{"compound": "clean (110) facet of W", "system": "reaction Hf(OtBu)4 → Hf(OtBu)3* + OtBu* (Hf(OtBu)4 = tetrakis(tert-butoxo)hafnium) at a full inhibitor layer of pyridine (bound by pyridine → C5H4N* + ½ H2; 4.7 per nm²), 1.48 nm² periodic slab model", "method": "optB88-vdW//r2SCAN+rVV10", "remark": "not checked against measurements; a structure isn't fully relaxed; from a constrained structure, not a true saddle; the inhibitors move aside, over an unknown barrier", "energy of the transition state with respect to the separated reactants [eV]": 4.45, "surface reaction barrier starting from the adsorbed state [eV]": 5.69, "shift of the transition-state energy by the inhibitor, inhibited less uninhibited surface, each at its best site [eV]": 6.87}
{"compound": "clean (111) facet of Cu", "system": "reaction HfCl4 → HfCl3* + Cl* at a full inhibitor layer of methanesulfonic acid (bound by MeSO3H → CH3SO3* + ½ H2; 5.4 per nm²), 1.48 nm² periodic slab model", "method": "optB88-vdW//r2SCAN+rVV10", "remark": "not checked against measurements; an inhibitor lifts off the surface, over an unknown barrier; from a constrained structure, not a true saddle; includes a rearrangement of the surface; the inhibitors move aside, over an unknown barrier; the reference layer relaxed to a lower form; the top may be a constrained point on the way into the layer", "energy of the transition state with respect to the separated reactants [eV]": -0.65, "shift of the transition-state energy by the inhibitor, inhibited less uninhibited surface, each at its best site [eV]": 0.05}
{"compound": "amorphous SiO2 with 4.1 OH per 100 Å² of surface", "system": "reaction O-[C4H12NSi]* + MoO2Cl2 → O-MoOCl2(O[C4H12NSi])* at a full inhibitor layer of bis(dimethylamino)dimethylsilane (bound by SiMe2(NMe2)2 + H* → SiC4H12N* + C2H7N; 2.1 per nm²), less one molecule per cell,, 1.45 nm² periodic slab model", "method": "optB88-vdW//r2SCAN+rVV10", "remark": "not checked against measurements; from a constrained structure, not a true saddle; one patch of a glass that a learned potential made; the reference layer relaxed to a lower form; the slab has a lower form", "energy of the transition state with respect to the separated reactants [eV]": 0.85, "surface reaction barrier starting from the adsorbed state [eV]": 1.55}
{"compound": "amorphous Al2O3 with 7.2 OH per 100 Å² of surface", "system": "reaction [C4H11O3Si]* + Mo(CO)6 → [C4H11O3Si]Mo(CO)5* + CO at a full inhibitor layer of butyltrihydroxysilane (bound by Si(nBu)(OH)3 + OH* → SiC4H11O3* + H2O; 3.6 per nm²), less one molecule per cell,, 1.11 nm² periodic slab model", "method": "optB88-vdW//r2SCAN+rVV10", "remark": "not checked against measurements; one patch of a glass that a learned potential made; the reference layer relaxed to a lower form; the slab has a lower form", "energy of the transition state with respect to the separated reactants [eV]": 0.44, "surface reaction barrier starting from the adsorbed state [eV]": 1.37, "E(adsorbed products) − E(separated reactants) [eV]": -0.11, "energy of the separated products relative to the separated reactants [eV]": 0.14}
{"compound": "amorphous HfO2 with 6.7 OH per 100 Å² of surface", "system": "reaction Hf(NMe2)4 → HfC8H24N4(H)* (in which the surface's O-H bond parts, with what it took from the surface in brackets; Hf(NMe2)4 = tetrakis(dimethylamido)hafnium) at a full inhibitor layer of butylamine (bound by BuNH2 + OH* → C4H10N* + H2O; 4.2 per nm²), 1.19 nm² periodic slab model", "method": "optB88-vdW//r2SCAN+rVV10", "remark": "not checked against measurements; an unconfirmed saddle; one patch of a glass that a learned potential made", "energy of the transition state with respect to the separated reactants [eV]": -0.05, "surface reaction barrier starting from the adsorbed state [eV]": 0.98, "shift of the transition-state energy by the inhibitor, inhibited less uninhibited surface, each at its best site [eV]": 2.23}
{"compound": "clean (0001) facet of Ru", "system": "reaction [C4H9S]* + MoO2Cl2 → Cl* + [C4H9S]MoO2Cl* at a full inhibitor layer of butanethiol (bound by BuSH → C4H9S* + ½ H2; 5.7 per nm²), 1.57 nm² periodic slab model", "method": "r2SCAN+rVV10", "remark": "not checked against measurements; from a constrained structure, not a true saddle; the top may be a constrained point on the way into the layer", "energy of the transition state with respect to the separated reactants [eV]": 1.82}
{"compound": "amorphous Si3N4 with 4.3×10¹⁴ cm⁻² NH2 and 4.3×10¹⁴ cm⁻² NH", "system": "reaction N-[C4H8O]* + HfCp(NMe2)3 → N-Hf(C5H5)(NMe2)2* + [C4H8O]NMe2* (HfCp(NMe2)3 = (cyclopentadienyl)tris(dimethylamido)hafnium) at a full inhibitor layer of butanal (bound by butanal → C4H8O*; 0.9 per nm²), 1.16 nm² periodic slab model", "method": "HSE06-D3(BJ)//r2SCAN+rVV10", "remark": "not checked against measurements; a structure isn't fully relaxed; from a constrained structure, not a true saddle; its edge-sharing tetrahedra may be unusually reactive; one patch of a glass that a learned potential made; the slab has a lower form", "energy of the transition state with respect to the separated reactants [eV]": 4.66, "surface reaction barrier starting from the adsorbed state [eV]": 5.94}
{"compound": "clean (110) facet of Mo", "system": "reaction Mo(MeCp)(CO)2(NO) → Mo(MeCp)(CO)2(NO)* (between the inhibitors; Mo(MeCp)(CO)2(NO) = dicarbonyl(methylcyclopentadienyl)(nitrosyl)molybdenum) at a full inhibitor layer of (dimethylamino)trimethylsilane (bound by SiMe3(NMe2) → SiC5H14N* + ½ H2; 2.0 per nm²), 1.54 nm² periodic slab model", "method": "rev-vdW-DF2//r2SCAN+rVV10", "remark": "not checked against measurements; the inhibitors move aside, over an unknown barrier; the top may be a constrained point on the way into the layer", "energy of the transition state with respect to the separated reactants [eV]": -0.08, "surface reaction barrier starting from the adsorbed state [eV]": 0.35}
{"compound": "amorphous ZrO2", "system": "reaction Zr-O + H2 → Zr-H + H-O of one molecule with one Zr-O bond, mean over 3 typical bonds", "method": "PBE0-D3(BJ) on r2SCAN+rVV10 geometries", "remark": "barely checked against measurements; a learned potential made the glass; probably about 0.2 eV too low, to judge by coupled cluster on molecules; the search is unsure in glasses with a metal; at some sites the attacked bond doesn't fully break", "energy of the activated complex relative to the free gas and the bare glass [eV]": 2.10}
{"compound": "pristine (100) surface of TiN", "system": "reaction [C8H10N]* + Ru(EtCp)2 → EtCp* + [C8H10N]Ru(EtCp)* (Ru(EtCp)2 = bis(ethylcyclopentadienyl)ruthenium) at a full inhibitor layer of N,N-dimethylaniline (bound by PhNMe2 → C8H10N* + ½ H2; 2.2 per nm²), 1.78 nm² periodic slab model", "method": "optB88-vdW//r2SCAN+rVV10", "remark": "not checked against measurements; from a constrained structure, not a true saddle", "energy of the transition state with respect to the separated reactants [eV]": 5.99}
{"compound": "hydrogenated amorphous silicon carbonitride (SiCN:H) with 39% H (modelled as Si36N22C28H54)", "system": "reaction Si-H + HF → Si-F + H2 of one molecule with one Si-H bond, at one 1.47 Å bond picked as typical, with the attacked Si bonded to 1 H and 3 N, and the leaving H to 1 Si", "method": "r2SCAN+rVV10", "remark": "barely checked against measurements; the glass is a bond-switching model; probably about 0.2 eV too low, to judge by coupled cluster on molecules", "energy of the activated complex relative to the free gas and the bare glass [eV]": 1.11, "transition-state energy above the molecule's lowest state beside the bond [eV]": 1.60}
{"compound": "borophosphosilicate glass (BPSG) with 3 B and 2 P atoms per 14 Si atoms (Si28B6P4O75 cell)", "system": "reaction B-O + NH3 → B-NH2 + H-O of one molecule with one B-O bond, arithmetic mean across 3 typical bonds", "method": "rev-vdW-DF2 on r2SCAN+rVV10 geometries", "remark": "barely checked against measurements; the glass is a bond-switching model; probably about 0.2 eV too low, to judge by coupled cluster on molecules", "energy of the activated complex relative to the free gas and the bare glass [eV]": 0.96}
{"compound": "borosilicate glass with four B to 15 Si (modelled as Si30B8O72)", "system": "reaction Si-O + H2O → Si-OH + H-O of one molecule with one Si-O bond, at one 1.63 Å bond picked for a low transition state and for a low product, with the attacked Si bonded to 4 O, and the leaving O to 1 B and 1 Si at an angle of 137° to the bond", "method": "r2SCAN+rVV10", "remark": "barely checked against measurements; the glass is a bond-switching model; probably about 0.2 eV too low, to judge by coupled cluster on molecules", "energy of the activated complex relative to the free gas and the bare glass [eV]": 0.34, "transition-state energy above the molecule's lowest state beside the bond [eV]": 0.57}
{"compound": "amorphous Si42C10O64 cell representing H-free SiOC with 9 at.% C", "system": "reaction Si-O + HCl → Si-Cl + H-O of one molecule with one Si-O bond, one bond chosen as representative, 1.63 Å long, coordination 4 O at the attacked Si and 2 Si at the leaving O, angle at that O 134°", "method": "r2SCAN+rVV10", "remark": "barely checked against measurements; the glass is a bond-switching model; probably about 0.2 eV too low, to judge by coupled cluster on molecules; the attacked bond doesn't fully break", "energy of the activated complex relative to the free gas and the bare glass [eV]": 1.62, "transition-state energy above the molecule's lowest state beside the bond [eV]": 0.70}
{"compound": "amorphous TiO2 with 4.1 OH per 100 Å² of surface", "system": "reaction [C6H5N]H* + Hf(NMe2)4 → [C6H5N]Hf(NMe2)3* + HNMe2 (Hf(NMe2)4 = tetrakis(dimethylamido)hafnium) at a full inhibitor layer of aniline (bound by aniline + OH* → C6H6N* + H2O; 2.7 per nm²), less one molecule per cell,, 1.46 nm² periodic slab model", "method": "optB88-vdW//r2SCAN+rVV10", "remark": "not checked against measurements; one patch of a glass that a learned potential made", "energy of the transition state with respect to the separated reactants [eV]": -0.86, "surface reaction barrier starting from the adsorbed state [eV]": 1.57, "E(adsorbed products) − E(separated reactants) [eV]": -1.65, "energy of the separated products relative to the separated reactants [eV]": -1.03}
{"compound": "OH-terminated disordered RuO2 layer on Ru(0001) at 3.8 OH/nm², modelling native ruthenium oxide", "system": "reaction [C4H12NSi]* + Ru(tmm)(CO)3 → [C4H12NSi]Ru(tmm)(CO)2* + CO (Ru(tmm)(CO)3 = tricarbonyl(trimethylenemethane)ruthenium) at a full inhibitor layer of bis(dimethylamino)dimethylsilane (bound by SiMe2(NMe2)2 + H* → SiC4H12N* + C2H7N; 1.9 per nm²), 1.57 nm² periodic slab model", "method": "optB88-vdW//r2SCAN+rVV10", "remark": "not checked against measurements; an unconfirmed saddle; its electronic state is in doubt; one patch of a glass that a learned potential made", "energy of the transition state with respect to the separated reactants [eV]": 1.27, "surface reaction barrier starting from the adsorbed state [eV]": 2.01}